We ran B3LYP-D4/C-PCM with no outer waters on aqueous [Ce(C5H7NO4)(H2O)5]⁺ (square antiprismatic, doublet, ligand bound by 1 amine N and 2 carboxyl O; ligand, in any protonation state: L-glutamate) and found that its O-H bond length of the most positive H is 0.970 Å, its zero-point energy is 648.8 kJ/mol and its coordination number of Ce is 8.